Calculated properties

[scalar-relativistic r2SCAN] an isolated pair of neutral Xe and La atoms, lowest electronic state found: energy of the next electron configuration found above the lowest at 1.6 Å separation = 0.50 eV, energy of the next electron configuration found above the lowest at 1.8 Å separation = 0.02 eV, energy of the next electron configuration found above the lowest at 2 Å separation = 0.20 eV, energy of the next electron configuration found above the lowest at 2.2 Å separation = 0.04 eV, energy of the next electron configuration found above the lowest at 2.4 Å separation = 0.09 eV, energy of the next electron configuration found above the lowest at 2.6 Å separation = 0.05 eV
[r2SCAN meta-GGA] layered hexagonal (held flat) AlN with Sc on 8.33% of the cation sites, clamped to the wurtzite phase's (0001) plane at -2% biaxial strain, one quasi-random Al44Sc4N48 cell (remark: not checked against measurements): energy relative to the wurtzite film = 551.3 meV per formula unit
[r2SCAN with spin–orbit coupling + Boltzmann transport] Cu2Cd Laves phase (#194) (remark: the same calculation in r2SCAN missed its lab check): phonon-limited electrical resistivity along a at 295 K = 6.40 μΩ cm, ρph along the c axis at 295 K = 8.33 μΩ cm, orientationally averaged phonon-limited resistivity at 295 K = 6.93 μΩ cm
[transition-state theory on rev-vdW-DF2//r2SCAN+rVV10] bare molybdenum(110), reaction Si(nPr)(OMe)3 → Si(nPr)(OMe)2* + OMe* (Si(nPr)(OMe)3 = trimethoxy(propyl)silane), in-plane cell area 1.12 nm², pressure of the gas 10 Pa (remark: this method missed its lab check on sticking probabilities; a lower path may exist; the adsorbed molecule has a nearly broken bond): log10(net TOF / s⁻¹) at 150 °C, without competing reactions = 4.3, log10(net TOF / s⁻¹) at 250 °C, without competing reactions = 4.3, log10(net TOF / s⁻¹) at 350 °C, without competing reactions = 4.2, log10(net TOF / s⁻¹) at 450 °C, without competing reactions = 2.5
[r2SCAN with HSE06 band edges] AlAs (aluminium arsenide), Ar_{i} center, using elemental reference phases for the atomic chemical potentials (remark: a lower state may be missing; not checked against measurements): formation energy with the Fermi level at midgap = 4.68 eV, favored charge state for the Fermi level at the gap center = 0.00 e
[r2SCAN-D4/SMD//B3LYP-D4] the aqueous cleavage of the Si-O bond of SiF3-OSi(OSiH3)3 (a cluster model of SiO2) by H3PO4, 3 further explicit waters, etchant at 1 mol/L, an alternative to the lowest path found, associative path (remark: this method missed its lab check): ΔG‡(25 °C, largest rise from reactants or any earlier minimum) = 49.7 kJ/mol
[rev-vdW-DF2//r2SCAN+rVV10] MgCp2 adsorbed on bare MgO(100), coverage 0.71 × 10¹⁴ cm⁻², molecular state (remark: not checked against measurements): Ead (negative values indicate attraction to the surface) = -0.46 eV
[r2SCAN on PBEsol geometries] Zr2Si (dizirconium silicide) (#140), random vacancies on the Si sublattice, Si-site fraction 19%, overall site fraction 6.2/100: approximate Zr share of the projected DOS at the Fermi level = 97 %, approximate Si share of the projected DOS at the Fermi level = 3 %
[HSE06 hybrid DFT] V_O defect in the interface region of a-HfO2 on a-InGaZn4O7, a-InGaZn4O7 side, 2.7 Å from interface 1, local coordination 1 Ga + 3 Zn (remark: one site in one model): total spin moment in charge state +2 = 0.00 μB, minimum Zn–Zn distance across the vacancy (q = +2) = 3.16 Å
[transition-state theory on rev-vdW-DF2//r2SCAN+rVV10] a-HfO2 with an OH site density of 6.7 sites/nm², reaction [C2H3O2]* + HfCp2Cl2 → Cl* + [C2H3O2]Hf(C5H5)2Cl* (HfCp2Cl2 = dichlorobis(cyclopentadienyl)hafnium) at a full inhibitor layer of acetic acid (bound by AcOH + OH* → C2H3O2* + H2O; 6.7 per nm²), less one molecule per cell,, in-plane cell area 1.19 nm², pressure of the gas 10 Pa (remark: not checked against measurements; an unconfirmed saddle; one patch of a glass that a learned potential made; the product can fall back, so it assumes a further step that takes 1 s; with estimated vibrations): log10(net TOF / s⁻¹) at 150 °C, without competing reactions = -18.6, log10(net TOF / s⁻¹) at 250 °C, without competing reactions = -17.7, log10(net TOF / s⁻¹) at 350 °C, without competing reactions = -17.0
[harmonic transition-state theory on optB88-vdW//rev-vdW-DF2] reaction Ir(MeCp)(chd)* → Ir(chd)* + (MeCp)* on Ir(111), chd: 1,3-cyclohexadiene (remark: the same calculation in rev-vdW-DF2 missed its lab check on barriers; the path may rise further; only an estimate, as no saddle converged): log10(k1/s⁻¹), forward step, T = 200 °C = 8.5, log10(k1/s⁻¹), forward step, T = 300 °C = 9.1, log10(k1/s⁻¹), forward step, T = 400 °C = 9.6, log10 of the site-normalized backward rate constant in s⁻¹ at unit coverages, 300 °C = -15.1, log10 of the reactive sticking coefficient at 300 °C = 0.0
[PBE0-D3(BJ)//ωB97X-D3(BJ)] SiH2(CF3)(g) dissociating to SiH2(g) and CF3(g) (remark: not checked against measurements): ΔE_diss(0 K) = 2.69 eV
[rev-vdW-DF2] saddle point for C migration into the Al/Co-terminated (110) surface of CoAl, 1.5 C atoms per nm², between the lowest-energy site up to 2.15 Å below the surface and the lowest-energy site 2.15–4.3 Å below it: maximum relaxation distance of any host atom = 0.50 Å, energy cost of distorting the host lattice = 1.77 eV
[transition-state theory on optB88-vdW//r2SCAN+rVV10] clean NiAl(110) surface, reaction aniline → C6H6N* + H* (by C-H scission), in-plane cell area 0.92 nm², pressure of the gas 10 Pa (remark: r2SCAN+rVV10 missed its lab check on sticking probabilities; assumes that the H is carried off; with estimated vibrations): log10(net TOF / s⁻¹) at 150 °C, without competing reactions = -3.5, log10(net TOF / s⁻¹) at 250 °C, without competing reactions = -3.0, log10(net TOF / s⁻¹) at 350 °C, without competing reactions = -2.6, log10(net TOF / s⁻¹) at 450 °C, without competing reactions = -2.3
[r2SCAN ΔSCF] c-boron nitride, N_{B} center, charge 0, atom: N with 3 N at 1.44 Å, part of the defect (remark: such values missed their lab check): N 1s core-level shift relative to the perfect crystal = 2.49 eV, N 1s BE shift due to initial-state effects, relative to the perfect lattice = 2.61 eV, final-state term of the N 1s CLS (referenced to the defect-free bulk) = -0.12 eV
[ωB97M(2)//PBE0-D3(BJ)] gas-phase reaction WO2I2 → WOI2 + O (remark: not checked against measurements): reaction enthalpy at 298 K = 687.0 kJ/mol
[HSE06 on r2SCAN geometries] amorphous In-Ga-Zn oxide (In:Ga:Zn = 4:2:3), O atom (bonded to 2 In, 1 Ga and 1 Zn; 2.87 Å from the defect) at interstitial H (charge -1; as a hydroxyl; nearest metals Ga at 2.2 Å, Zn at 2.2 Å, Ga at 2.5 Å, Zn at 2.6 Å and In at 3.1 Å) (remark: such values missed their lab check; a learned potential made the glass; metals trap two of the electrons, and in HSE06 such forms are almost never as stable as charge +1; includes a lasting rearrangement of the glass): ¹⁷O NMR quadrupolar coupling parameter C_Q = 2.24 MHz
[r2SCAN molecular dynamics] bare W(100) slab, one impact of a neutral 15 eV He atom, normal impact, in-plane distance from the aim point 1.19 Å for outermost-layer W and 1.11 Å for W at depth 1.5 Å, sample at 0 K, depths referenced to the topmost host atom, negative outward (remark: one trajectory, not a mean): distance from the projectile to the nearest atom at 16.6 fs = 1.30 Å, distance from the projectile to the nearest atom at 20.6 fs = 1.57 Å, distance from the projectile to the nearest atom at 23.9 fs = 1.22 Å, distance from the projectile to the nearest atom at 24.5 fs = 1.25 Å, distance from the projectile to the nearest atom at 33 fs = 1.78 Å, distance from the projectile to the nearest atom at 40.7 fs = 2.86 Å
[LAK on r2SCAN geometries] amorphous indium gallium zinc oxide with an atomic ratio of In:Ga:Zn = 1:3:2, Zn atom (bonded to 4 O; 3.77 Å from the defect) at an O vacancy (charge 0; the missing O was bonded to 3 Ga; nearest metals Ga at 1.4 Å, Ga at 1.7 Å, Ga at 2.1 Å, Ga at 3.5 Å and Ga at 3.5 Å) (remark: such values missed their lab check; a learned potential made the glass): C_Q (e²qQ/h) of ⁶⁷Zn = 28.1 MHz
[PBEsol on HSE06 geometries] bixbyite indium sesquioxide, Fe_{In} center, charge +2, spin 3/2, on the In site with 6 O at a mean 2.18 Å, about S6 symmetry, nucleus: In with 6 O at 2.11 to 2.25 Å, 3.84 Å from the atom with the most spin, mean of 6 alike: indium-115 quadrupole coupling constant eQV_zz/h = -144 MHz, Voronoi atomic spin population ρ = 0.001 electrons
[r2SCAN molecular dynamics] p(2×2)-reconstructed clean Si(100) with buckled dimers, one impact of a neutral 35 eV Ar atom, normal impact, in-plane distance from the aim point 1.79 Å for outermost-layer Si and 0.84 Å for Si at depth 1.4 Å, sample at 0 K, depths referenced to the topmost host atom, negative outward (remark: one trajectory, not a mean): slab kinetic energy at 31.9 fs = 4.55 eV, slab kinetic energy at 33.2 fs = 5.95 eV, slab kinetic energy at 81.6 fs = 15.19 eV, slab kinetic energy at 210.7 fs = 9.24 eV, slab kinetic energy at 303.7 fs = 8.07 eV, slab kinetic energy at 387.7 fs = 6.73 eV
[HSE06-D3//r2SCAN+rVV10] AlCl3 adsorbed on a bare In0.5Ga0.5As(110) slab, coverage 0.69 × 10¹⁴ cm⁻², molecular state (remark: the same calculation in r2SCAN+rVV10 missed its lab check; the alloy is an ordered stand-in): energy of adsorption from half an isolated Al2Cl6 molecule = -1.73 eV
[rev-vdW-DF2] C2H2 adsorbed on a bare TiN(100) slab, coverage 0.86 × 10¹⁴ cm⁻², molecular state (remark: the same calculation in r2SCAN+rVV10 missed its lab check): Ead (negative values indicate attraction to the surface) = -0.61 eV
[r2SCAN meta-GGA] 1L-SnTe in the SnS-type phase, at +4% strain along the armchair axis with the other axis held, in a form with the cell's two metals shifted opposite ways, on the polar form's lattice (remark: not checked against measurements): total energy with respect to the polar structure = 88.11 meV per 4-atom cell